First-principles data

antipolar orthorhombic (Pbca) ZrO2 with uncompensated vacancies on 6.25% of the O sites, stress-free, Zr32O60 cell
functional: HSE06 on r2SCAN+rVV10 geometries
remark: not checked against measurements
computed energy gap (counting any defect levels): 1.90 eV

Si (space group Fd-3m), recoiling Si atom, bonded to 4 Si, 144-atom cell at 0 K, kicked along [0.83 -0.98 -1], 5° from pointing at a bonded neighbour, on a line that passes 0.2 Å from the Si atom 2.4 Å ahead, one trajectory after a recoil of 14.3 eV
functional: r2SCAN molecular dynamics
PKA displacement at t = 3.43 fs: 0.34 Å
PKA displacement at t = 5.84 fs: 0.56 Å
PKA displacement at t = 8.62 fs: 0.77 Å
PKA displacement at t = 12.44 fs: 0.93 Å
PKA displacement at t = 17.21 fs: 0.96 Å
PKA displacement at t = 25.48 fs: 0.85 Å

CsCl-type RhAl(110) with one adsorbed O atom per cell, 100 Å² surface cell
functional: PBEsol + Boltzmann transport
remark: the same calculation in r2SCAN missed its lab check on pure metals; a wider cell would probably scatter more
1 - p (0 for a specular surface): 0.318
surface-scattering contribution to the resistivity–thickness product per surface, thick-film limit, averaged over current directions: 8.80 μΩ cm nm
surface-scattering contribution to the resistivity–thickness product per surface, thick-film limit, current along [001]: 10.24 μΩ cm nm
surface-scattering contribution to the resistivity–thickness product per surface, thick-film limit, current along [11̄0]: 7.33 μΩ cm nm
diffuse scattering cross section per defect: 21.6 Å²
increase in ρt over the clean surface, normalized to 1 defect per nm²: 5.99 μΩ cm nm

gaseous SnH3(NHMe), name: trihydrido(methylamido)tin
functional: ωB97M-V//ωB97X-D3(BJ)
N 2p character of the vertically ionized orbital: 76 %
H 1s character of the vertically ionized orbital: 16 %
RMS radius of the vertically ionized orbital: 1.5 Å

aqueous cleavage of the Si-H bond of SiH(SiH3)2-H (a cluster model of silicon) by HF2⁻ with NH4⁺, 3 extra explicit H2O, [preassociated etchant] = 1 M, associative mechanism
functional: ωB97M-V/C-PCM//B3LYP-D4
remark: this method missed its lab check; the change with temperature is unreliable
log₁₀(k_TST/s⁻¹) per bond (80 °C, [preassociated etchant] = 1 M): -1.7

Si–Si oxidation reaction between the HO₂⁻ anion and the SiH₂(OH)–SiH₂SiH₃ molecular cluster model of silicon in water, stepwise oxidation mechanism, 3 additional explicit waters, etchant concentration 1 mol/L
functional: ωB97M-V/C-PCM//B3LYP-D4
remark: this method missed its lab check
largest free energy barrier at 25 °C measured from the reactants or any preceding minimum: 23.9 kJ mol⁻¹
log10 k (Eyring, per bond, k in s⁻¹, 25 °C, 1 M etchant): 8.6

the reaction Ir(acac)3* → Ir(CH3C(O)CHC(CH2)O)(acac)2* + H* on Si-terminated IrSi(011) (axes b < a < c), acac: acetylacetonate
functional: RPBE//rev-vdW-DF2
remark: this method puts whole depositions too far uphill
surface reaction energy ΔE, each adsorbate in its own cell: -0.03 eV

transition state of the gas-phase ligand exchange Cu(acac)2 + AlH3 → CuH(acac) + AlH2(acac), doublet path, step 2 of 2; acac: acetylacetonate
functional: ωB97X-D3(BJ)
magnitude of ν_imag: 77 cm-1
bond length d_Cu–Al of the additional bond between the two reacting species: 2.77 Å
Cu-Al MBO (additional reactant–reactant bond): 0.28
net charge of the first reactant fragment from Hirshfeld population analysis: 0.23 e
net spin population on the first reactant fragment: 0.87